Computed values

The reaction Ru(chd)(CO)2* + H2 → RuH(chd)(CO)2* + H* (with that H on an atom that held the fragment) on TiN(111), with a full layer of O in the places of the next N, and H on one O in three, carrying the product of Ru(chd)(CO)3 → Ru(chd)(CO)2* + CO (0.93 nm² cell) was studied in RPBE//r2SCAN+rVV10 (remark: not checked against measurements; other bonds change too), where its reaction energy (from the separated reactants to the adsorbed products) equals 0.19 eV.
Within r2SCAN+rVV10, the reaction Ru(acac)3 → C15H20O6Ru* + H* (by C-H scission; Ru(acac)3 = tris(acetylacetonato)ruthenium) at a full inhibitor layer of (dimethylamino)trimethylsilane (bound by SiMe3(NMe2) → SiC5H14N* + ½ H2; 1.9 per nm²) on clean Ru(0001) (1.57 nm² cell) (remark: an unconfirmed saddle; the inhibitors move aside, over an unknown barrier) is found to have a reacting C-H distance at the transition state of 1.58 Å, a reacting H-Ru distance at the transition state of 1.75 Å and a reacting C-Ru distance at the transition state of 2.37 Å.
Bis(acetylacetonato)dioxomolybdenum adsorbed on a full inhibitor layer of acetylacetone (enol) (bound by Hacac → C5H7O2* + ½ H2; 2.7 per nm²), less one molecule per cell, on clean W(110) (1.48 nm² cell, gas at 10 Pa) was studied in transition-state theory on rev-vdW-DF2//r2SCAN+rVV10 (remark: not checked against measurements; with estimated vibrations), where its log10 of the equilibrium fractional coverage by the intact molecule, ignoring reactions (250 °C) equals 0.0.
Within HSE06-D3(BJ)//r2SCAN+rVV10, the reaction O-H* + MoOCl4 → O-MoOCl3* + HCl on amorphous HfO2 with 6.7 OH per nm² (1.19 nm² cell) (remark: not checked against measurements; one patch of a glass that a learned potential made) is found to have a reaction energy (from the separated reactants to the separated products) of -1.76 eV.